GGA-PBEsol run on VNbO4 (space group Cmmm) finished: atomic volume = 10.8 Å3/atom